First-principles data

Within LDA+SOC, Br3Cl3Cs2KMo (space group Fmm2) is found to have a largest spin moment on one atom of 2.419 μB and a largest orbital moment on one atom, in size of 0.048 μB.

A neutral Cr vacancy (site 1 of 3) in Cr3HfTi2N6 (space group P3m1) (48-atom cell, from the pure elements) was studied in r2SCAN+rVV10 (remark: doubtful: it includes the strain energy of another functional's geometry), where its formation energy equals 1.27 eV.

Within r2SCAN+D3(BJ), a free-standing 2D crystal of GaInSe3 (space group Cmc21) (2 layers) is found to have an electron affinity of 4.79 eV.

The (100) surface of V4Al3 (space group I4/mmm) (4.7 Å film) was studied in HSE06 (remark: doubtful: it includes the strain energy of another functional's geometry), where its surface energy equals 2.45 J/m2.

Neutral antisite carbon on the nitrogen sublattice (C_N) (next to 6 Ti) in CCr2N3Ti2 (space group R-3m) (32-atom cell) was studied in HSE06, where its density of states within about 0.4 eV of the Fermi level equals 0.251 states/eV per atom, its spin polarisation near the Fermi level equals 24.79 %, its net spin moment of the cell equals 20.51 μB and its largest spin moment on one atom equals 2.598 μB.

Neutral antisite tin on the selenium sublattice (Sn_Se) (site 4 of 4) in Pb7Se8Sn (space group P-1) (32-atom cell) was studied in HSE06, where its calculated gap between filled and empty levels equals 0.000 eV.

Within PBEsol, an arsenic dopant on a silicon site (As_Si) (next to 4 Mo, 1 Si and 4 Ti) in Mo3Si4Ti2 (space group P21/c) (1 in 16) is found to have a substitution energy of 0.60 eV.

Neutral antisite sulfur on the tellurium sublattice (S_Te) (site 1 of 2) in AsSSn4Te2 (space group P2/m) (32-atom cell, from the pure elements) was studied in PET-OMAD-S (machine-learned potential), where its formation energy equals -0.15 eV.

Within r2SCAN+SOC, the neutral silver vacancy (V_Ag) in AgF6Pt (space group P-31c) (48-atom cell) is found to have a density of states within about 0.4 eV of the Fermi level of 0.652 states/eV per atom.

SiZr2 (space group P-62m) was studied in PBEsol, where its formation energy equals -0.78 eV/atom. Experiment gives SiZr2 (I4/mcm) a formation enthalpy of -0.724 eV/atom (298 K).

Within HSE06, a neutral Zn vacancy (site 3 of 6) in MgZn6Se7 (space group R3m) (42-atom cell) is found to have a calculated widest gap near the Fermi level of 2.043 eV and a calculated gap between filled and empty levels of 0.000 eV.

Y3In3Se5S (space group Cm) was studied in PET-OMat-S (machine-learned potential), where its shear modulus (Hill average) equals 16.08 GPa, its Young's modulus (Hill average) equals 41.55 GPa, its highest zone-centre vibration of the computed cell equals 223.2 cm⁻¹, its energy of mixing from YInSe2 and YInS2 in the R3m structure equals 0.138 meV/atom, its Poisson's ratio (Hill average) equals 0.292 and its longitudinal speed of sound in a polycrystal equals 3.308 km/s.

Within r2SCAN+SOC, neutral antisite gallium on the magnesium sublattice (Ga_Mg) in Ga5Mg2 (space group I4/mmm) (28-atom cell, Mg-rich) (remark: doubtful: it includes the strain energy of another functional's geometry) is found to have a formation energy of 1.19 eV.

Within PBEsol, a (100) slab of As2LaZn (space group P4/nmm) (8.1 Å film) is found to have a surface energy of 0.67 J/m2.

Within rev-vdW-DF2, PtS5Se3Sn3 (space group Pm) is found to have a calculated widest gap near the Fermi level of 0.662 eV and a calculated gap between filled and empty levels of 0.662 eV.

The (100) surface of Rb2CaCl2I2 (space group I4/mmm) (5.3 Å film) was studied in HSE06, where its calculated smallest direct gap equals 4.960 eV.